Computed values

Within r2SCAN+rVV10, Na2CaHgSb2 [Pmc21, orthorhombic] is found to have an energy offset between the first and second valence bands of 0.13 eV.
CsAgZnS2 [Cmme, orthorhombic] was studied in r2SCAN+rVV10, where its energy offset between the first and second valence bands equals 0.32 eV.